Simulation summary

loss of one H atom from adsorbed CH₂CCHC to the Ru(101̄1) surface, leaving CHCCHC* and H*; r2SCAN+rVV10//rev-vdW-DF2 (remark: the same calculation in rev-vdW-DF2 missed its lab check); intrinsic activation energy of the surface step, from the adsorbed reactant: 0.30 eV